DFT results

With TASK, we obtain for interstitial O near the interface of amorphous HfO2 on amorphous InGaZnO4 (5.5 Å into the amorphous HfO2 from interface 2, bonded to 2 Hf + 1 O at charge +2, bonded to 3 Hf at charge -2) (remark: one site in one model; the defect moves or rebonds away from this site; not converged with the cell's size; the same calculation in HSE06 missed its lab check) a (0/-2) charge transition level above the VBM of amorphous InGaZnO4 of 1.20 eV.
Calculations on C on O's site with added H near the interface of amorphous SiO2 on amorphous InGaZnO4 (model 2) (6.6 Å into the amorphous InGaZnO4 from interface 1) with DFT (r2SCAN) (remark: one site in one model; one charge is only metastable; the defect moves or rebonds away from this site; a nearby site is lower; a lower state of another sort isn't counted; includes a wider rearrangement of the stack; an unsure charge correction; its depth differs with its charge; the same calculation in HSE06 missed its lab check) yield a (+4/+3) charge transition level above the VBM of amorphous InGaZnO4 of 5.12 eV.